DFT results

Crystal	Symmetry	Case	Method	Remark	Result
rock-salt TiN	Fm-3m	F(i), at the energy minimum of the migration path	DFT (r2SCAN)	not checked against measurements	isotropic elastic dipole (positive for lattice expansion) 23.2 eV
amorphous Al2O3 surface with an OH density of 7.2 nm⁻²	-	reaction C11H19O2* + H* → Hthd at a full inhibitor layer of 2,2,6,6-tetramethyl-3,5-heptanedione (enol) (bound by Hthd + OH* → C11H19O2* + H2O; 1.8 per nm²), 1.11 nm² supercell	transition-state theory on r2SCAN+rVV10	this method missed its lab check on layers' densities and losses; crowded by its periodic images; one patch of a glass that a learned potential made; the slab has a lower form	log10 of the site-normalized net reaction rate in s⁻¹ at 150 °C, with competing channels neglected -13.2; log10 of the site-normalized net reaction rate in s⁻¹ at 250 °C, with competing channels neglected -7.0; log10 of the site-normalized net reaction rate in s⁻¹ at 350 °C, with competing channels neglected -2.9; log10 of the site-normalized net reaction rate in s⁻¹ at 450 °C, with competing channels neglected 0.0
bare (110) face of tungsten	-	reaction Mo(NtBu)2(NMe2)2 → Mo(NtBu)2(NMe2)* + NMe2* (Mo(NtBu)2(NMe2)2 = bis(tert-butylimido)bis(dimethylamido)molybdenum) at a full inhibitor layer of trimethoxy(propyl)silane (bound by Si(nPr)(OMe)3 → SiC5H13O2* + CH2O* + ½ H2; 2.0 per nm²), less one molecule per cell,, 1.48 nm² surface unit cell, gas-phase pressure of 10 Pa	transition-state theory on r2SCAN+rVV10	not checked against measurements; a higher saddle may lie on the way; an unconfirmed saddle; the reference layer relaxed to a lower form; with estimated vibrations	Arrhenius parameter Ea for the rate constant from the adsorbed state at 250 °C 0.51 eV; log10(ν / s⁻¹) of the reaction out of the adsorbed state at 250 °C 13.1; log10 of the surface reaction rate constant relative to the adsorbed state, k in s⁻¹, T = 250 °C 8.2; log10 of the reverse rate constant in s⁻¹ at 250 °C 8.2; log₁₀ of the forward reaction rate per surface site (s⁻¹) at 250 °C, back reaction ignored 4.1
w-AlN	-	C(i), charge 0, spin 1, about Cs symmetry, nucleus: Al with 4 N at 1.81 to 1.87 Å, 2.81 Å from the atom with the most spin	hybrid DFT (HSE06)	the ground state is unsure; the isotropic part lacks core polarization	principal ²⁷Al hyperfine coupling of smallest magnitude 35.6 MHz; intermediate-magnitude principal value of the ²⁷Al hyperfine tensor 36.9 MHz; principal ²⁷Al hyperfine coupling of largest magnitude 48.0 MHz
dissociative attachment process e + WFCl2 → Cl + WFCl⁻ in the gas phase	-	-	ωB97M-V//ωB97X-D3(BJ)	not checked against measurements; a ground state's spin is unsure	reaction threshold energy from thermochemistry at 0 K 2.53 eV
arsenic-substituted GaN in the wurtzite structure at an anion-site concentration of 8.33%	-	fully relaxed Ga48N44As4 supercell	hybrid DFT (HSE06)	not checked against measurements	longitudinal sound velocity v33^D 7.80 km s⁻¹
the reaction Si2H6* → SiH3SiH2* + H* on Mo/Si-terminated tetragonal MoSi2(110)	-	-	harmonic transition-state theory on rev-vdW-DF2	this method missed its lab check on barriers; it probably has a faster way to split	log10 of the reactive sticking probability at 300 °C 0.0
bixbyite In2O3	-	C(O)–C(O) pair, charge +2, C2 symmetry, local vibrational mode: the only one, mainly a stretch of C-C	PBEsol at r2SCAN's lattice	its lab check passed, but had no case like this	ν_harm 1819 cm⁻¹
the gas-phase ion-pair formation e⁻ + InMe2(OAc) → InMe2⁺ + OAc⁻ + e⁻	-	-	B2GP-PLYP-D3(BJ)//ωB97X-D3(BJ)	not checked against measurements	reaction threshold energy from thermochemistry at 0 K 7.19 eV
single Au adatom on 4H-SiC(0001), with one H on each top Si atom	-	any adsorbate–surface reaction included	DFT (PBEsol)	the same calculation in r2SCAN+rVV10 missed its lab check; it reacts with the surface, and a lower structure may well be missing	single-atom adsorption strength relative to the gas-phase atom (higher = more strongly bound) 1.30 eV
Si(001)-(2×1) with all other surface sites capped by H	-	reaction BH3(g) → BH2* + H* (dissociative adsorption) at neighbouring atoms of two dimers in one row (bare Si and bare Si), 2.36 nm² surface cell	r2SCAN+rVV10	-	B-Si internuclear distance across the new bond in the optimized product structure 1.92 Å; H-Si internuclear distance across the new bond in the optimized product structure 1.49 Å
α-cristobalite SiO2(101) with 4.9 single silanols per nm²	-	C atom (in a molecule with no bond to the surface; bonded to H and 2 C) of intact adsorbed hexafluoroacetylacetone (enol), coverage 0.61 per nm²	PBEsol ΔSCF on r2SCAN+rVV10 geometries	not checked against measurements	ΔBE(C 1s) vs. C bonded to H and 2 C in Hhfac(g) -0.07 eV
amorphous In-Zn-O with In:Zn = 1:3	-	H atom (neighbours Zn at 1.68 Å (which has 3 O), Zn at 1.72 Å (3 O); nearest O at 2.74 and 2.90 Å) at an O vacancy holding one H (charge +1; as H on metal; the missing O was bonded to 1 In and 3 Zn; nearest metals Zn at 2.0 Å, Zn at 2.0 Å, In at 2.4 Å, Zn at 2.4 Å and Zn at 3.2 Å)	LAK on r2SCAN geometries	such values missed their lab check, which had only other elements; a learned potential made the glass	²H quadrupolar coupling constant (C_Q) 0.050 MHz; quadrupolar asymmetry 0.60
hydrogenated amorphous SiCN with 21 atomic percent hydrogen (simulated as Si46N32C26H28)	-	reaction Si-N + NH3 → Si-NH2 + H-N of one molecule with one Si-N bond, one representative 1.73 Å bond forming Si–N–Si angles of 123° and 126°, with 1 H, 2 N and 1 C ligands on the attacked Si and 3 Si on the leaving N	PBE0-D3(BJ) on r2SCAN+rVV10 geometries	the glass is a bond-switching model; this glass's gap and easiest reactions may be those of defects; the attacked bond doesn't fully break	computed gamma-point energy gap of the simulation cell at the TS geometry 2.95 eV; computed cell bandgap at the Γ point after the reaction 2.71 eV
a free-standing (111) film of 2 cation layers cut from polar orthorhombic (Pca21) HfO2	-	polar axis c, with 4 H2O taken up on each face and 1 × (H⁺ taken off on the positive face and H⁺ added on the negative face) per 45 Å² cell	HSE06 on r2SCAN+rVV10 geometries	not checked against measurements	E_surf (mean of both faces, relative to the crystal and free H2O at 0 K) -0.18 J/m2; formation energy relative to monoclinic P21/c bulk and gas-phase H2O at 0 K -57.0 meV per cation; energy of the parent bulk crystal relative to the bulk monoclinic (P21/c) phase 72.4 meV per cation; ΔE_ads per cell for H2O on the clean film (negative for exothermic adsorption) -7.902 eV
antipolar orthorhombic (Pbca) Hf0.5Zr0.5O2 with Ce on 6.25% of the cation sites	-	stress-free, one quasi-random Hf15Zr15Ce2O64 cell	r2SCAN+rVV10	not checked against measurements	energy referenced to the polar Pca21 structure -12.6 meV per formula unit
clean β2(2×4)-reconstructed GaAs(001)	-	reaction Ga(C2H5)3(g) → Ga(C2H5)2* + C2H5* (dissociative adsorption) at the two atoms of one dimer (bare As and bare As), at a top dimer, A_cell = 2.55 nm²	r2SCAN+rVV10	-	transition-state interatomic distance of the Ga–As bond made in the reaction 4.16 Å; transition-state interatomic distance of the C–As bond made in the reaction 2.33 Å; TS bond length of the Ga–C bond that is cleaved 2.44 Å; lower bound on ν_imag at the transition state 180 cm⁻¹
amorphous indium gallium zinc oxide with an atomic ratio of In:Ga:Zn = 2:1:2	-	In atom (bonded to 6 O; 2.46 Å from the defect) at interstitial H (charge +1; as a hydroxyl; nearest metals Ga at 2.3 Å, Zn at 2.5 Å, In at 2.5 Å, Ga at 2.6 Å and Zn at 2.9 Å)	DFT (r2SCAN)	not checked against measurements; a learned potential made the glass; without the cell's charged background, about 0.2 eV higher per unit of positive charge; with the core hole its sign may differ	initial-state In 1s core-level shift (CLS) from the mean In binding energy in the defect-free film 0.01 eV; initial-state In 1s core-level shift (CLS) from the same atom's binding energy in the pristine structure 0.00 eV
quartz-type GeO2	-	Cl(O)	hybrid DFT (HSE06)	-	nearest-neighbor Cl-Ge distance (charge state +1) 2.10 Å; magnitude of the Cl displacement from its lattice site for defect charge +1 0.36 Å; nearest-neighbor Cl-Ge distance (charge state -1) 2.33 Å; magnitude of the Cl displacement from its lattice site for defect charge -1 1.53 Å
aqueous SiF3-OSi(OH)3 + HCl reaction (Si–O cleavage, SiO2 cluster model)	-	with 3 extra water molecules treated explicitly, 1 mol L⁻¹ preassembled etchant, via an associative pathway	ωB97M-V/SMD//B3LYP-D4	this method missed its lab check	Eel(product complex) − Eel(separated reactants) -13.3 kJ/mol
CaSi2	R-3m	Ca vacancy	DFT (r2SCAN)	this method missed its lab check on diffusion in compounds; a lower path may exist	migration barrier along c 5.44 eV; defect formation energy plus migration barrier along the c axis, stoichiometric crystal at 300 °C 6.42 eV
scission of the Si–N bond in a corner Si(OH)-NH moiety of the Si4(NH)6 cage, a molecular model of silicon nitride with H substituents at the remaining corners, by aqueous F⁻	-	associative pathway, 3 additional explicit waters, etchant concentration 1 mol/L	ωB97M-V/SMD//B3LYP-D4	this method missed its lab check	ΔG of the product complex vs. separated reactants (25 °C) -60.8 kJ/mol
Rh2Si	Pnma	(111) surface, outer planes as cut: Si/Si/Rh/Rh at depths of 0.0/0.2/0.3/0.5 Å, axes: 5.5 × 3.9 × 7.4 Å	rev-vdW-DF2	not checked against measurements	E_surf (at mid-range chemical potentials) 2.27 J/m2; E_surf (Si-poor limit) 2.48 J/m2; E_surf (Si-rich limit) 2.06 J/m2
Ga2O3 with an amorphous structure	-	Ga atom (neighbours O at 1.89, 1.89, 1.90, 1.93 and 1.95 Å; nearest metal Ga at 2.84 Å; 5.24 Å from the defect) at interstitial H (charge 0; as a hydroxyl; nearest metals Ga at 2.1 Å, Ga at 2.5 Å, Ga at 2.6 Å, Ga at 3.0 Å and Ga at 3.0 Å)	LAK on r2SCAN geometries	not checked against measurements; a learned potential made the glass; it may ionize in a larger cell; the isotropic part lacks core polarization; this form is never the stable one in HSE06	⁶⁹Ga Fermi-contact hyperfine constant 82.4 MHz; gallium-69 principal hyperfine value of least magnitude 81.1 MHz; intermediate-magnitude ⁶⁹Ga A-tensor principal component 81.2 MHz; ⁶⁹Ga HFC tensor principal value of greatest magnitude 84.9 MHz